DFT results

Within HSE06 at r²SCAN's lattice, a vacancy on the oxygen sublattice complexed with silicon-site boron in hafnon (hafnium orthosilicate) (charge 0, Cs symmetry, local vibrational mode: the highest of 2) (remark: its lab check passed, but had no case like this) is found to have a harmonic wavenumber of 1244 cm-1.
The band of the in-plane vibration of H bonded to three Mo (mixed with the up-and-down vibration of H bonded to three Mo; the higher in wavenumber of 2 such; one mode per cell) at the reacting site after the step NMe2* → MeN=CH2* + H* (earlier: NMe2 is adsorbed alone) on uncovered (110) face of molybdenum (1.1 nm² cell) was studied in rev-vdW-DF2 (remark: such values missed their lab check in r2SCAN+rVV10; the product may have lower forms), where its harmonic wavenumber equals 801 cm-1.
Within r²SCAN+rVV10, the band of the antisymmetric N-H stretch of weakly hydrogen-bonded NH2 bonded to Si (one mode per cell) at the reacting site after the step N-H* + SiMe3(NMe2) → N-SiMe3* + HNMe2 on a-Si₃N₄ with NH₂ and NH surface densities of 4.3 and 4.3 nm⁻² (1.2 nm² cell) (remark: such values missed their lab check in r2SCAN+rVV10; one small patch, and a learned potential made the glass; the product may have lower forms) is found to have a harmonic wavenumber of 3527 cm-1 and a harmonic wavenumber with D in place of H of 2595 cm-1.
Within RPBE, molybdenum-site titanium complexed with sulfur-site oxygen in 2H-molybdenum(IV) sulfide (space group #194) (2H polytype, at the measured lattice, charge 0, Cs symmetry, local vibrational mode: the 2nd highest of 4) (remark: may lie within the host's longitudinal optical band) is found to have a harmonic wavenumber of 475 cm-1.
Cl on C's site next to P on Si's site in 4H-SiC (space group P63mc) (4H polytype, charge 0, Cs symmetry, local vibrational mode: the 3rd highest of 3, mostly of atoms other than the defect's P, in a phonon gap) was studied in r²SCAN (remark: its lab check passed, but had no case like this), where its harmonic wavenumber equals 669 cm-1.
The band of the Si-C stretch of CH3 bonded to Si (one mode per cell) at the reacting site after the step O-H* + HfCl4 → O-HfCl3* + HCl on α-cristobalite SiO₂(101) with a trimethylsiloxy grafting density of 2.4 nm⁻² and 2.4 OH groups per nm² (1.6 nm² cell) was studied in rev-vdW-DF2 (remark: such values missed their lab check in r2SCAN+rVV10; one of several forms of this termination; the product may have lower forms; less sure, as it couples to atoms that were held), where its harmonic wavenumber equals 654 cm-1.
The band of the Si-H stretch of SiH bonded to two Ge and Si (one mode per cell) at the reacting site after the step SiH3CH3(g) → SiH2CH3* + H* (at the two atoms of one dimer (bare Si and bare Si)) on clean Si0.5Ge0.5(001)-2×1 (2.5 nm² cell) was studied in r²SCAN+rVV10 (remark: the product may have lower forms), where its harmonic wavenumber equals 2152 cm-1, its anharmonic wavenumber (Morse estimate) equals 2072 cm-1 and its harmonic wavenumber with D in place of H equals 1548 cm-1.
The band of the skeletal bend at C bonded to three C, Pt and Ru (mixed with the rock of CH2 bonded to C and Ru; skeletal bend at CH bonded to two C and Pt; the 4th highest in wavenumber of 4 such; one mode per cell) at the reacting site after the step Pt(MeCp)Me3 → C9H15Pt* + H* (Pt(MeCp)Me3 dissociates at a C-H bond of the ring's methyl) on Ru(0001), with a quarter layer of O in hcp hollows (2×2) (1.0 nm² cell) was studied in r²SCAN+rVV10 (remark: such values missed their lab check in r2SCAN+rVV10; the product may have lower forms), where its harmonic wavenumber equals 358 cm-1 and its harmonic wavenumber with D in place of H equals 313 cm-1.